According to r²SCAN, BaLuAuS₂Te (space group Cmcm, orthorhombic) has a mean electron mass of 0.65 m_e.